Calculated properties

AlN (aluminum nitride), Y_Al-Nᵢ complex, 0 charge state, S = 1/2, symmetry close to Cs; DD-PBE0 on HSE06 geometries; summed spin population Σρ(Al): 0.05 electrons; summed spin population Σρ(N): 0.90 electrons; summed spin population Σρ(Y): 0.05 electrons